Simulation summary

detailed balance with unit sticking on optB88-vdW//rev-vdW-DF2 predicts that H2 on Ni-terminated δ-Ni2Si(100), axes b < a < c (remark: the same calculation in rev-vdW-DF2 missed its lab check on binding energies) has a log10 of the desorption rate constant in s⁻¹ (200 °C) of 9.7, a log10 of the desorption rate constant in s⁻¹ (300 °C) of 10.5 and a log10 of the desorption rate constant in s⁻¹ (400 °C) of 11.1.
detailed balance with unit sticking on rev-vdW-DF2 predicts that CO2 adsorbed on Si-terminated ZrSi2(021) (axes c < a < b) (remark: this method missed its lab check on binding energies) has a log10 of the desorption rate constant in s⁻¹ (200 °C) of 8.4, a log10 of the desorption rate constant in s⁻¹ (300 °C) of 9.8 and a log10 of the desorption rate constant in s⁻¹ (400 °C) of 10.8.